r2SCAN+rVV10 gives the etch step *TaO + *Cl → TaOCl(g) (the Ta is an adatom, and takes Cl from the terrace) on Ta(110) with 0.8 Cl per nm² on its terrace (1.23 nm² cell) a QTAIM charge of the reacting Cl atom in the transition state of -0.74 e.